Calculated properties

DFT-r2SCAN predicts that kesterite Ag2ZnGeS4 (I-4) has a volume of 21.5 Å³ per atom. DFT-r2SCAN predicts that SrAs₂S₄ (P1) has a volume of 26.4 Å³ per atom. DFT-r2SCAN gives TaBeB (P6̄m2) a volume of 9.9 Å³ per atom. DFT-r2SCAN gives HoMgNi₂As₂ (P6₃/mmc) a volume of 16.6 Å³ per atom. DFT-r2SCAN gives Bi₄Au₃O₁₂ (Im3̄) a volume of 14.9 Å³ per atom. DFT-r2SCAN predicts that FePd4 (I4/m) has a volume of 14.5 Å³ per atom. DFT-r2SCAN predicts that Ca₂Au₃Ga₆ (P6̄2m) has a volume of 20.1 Å³ per atom. r²SCAN+rVV10 gives kagome Fe₃Sn₂ (R3̄m) a volume of 16.1 Å³ per atom.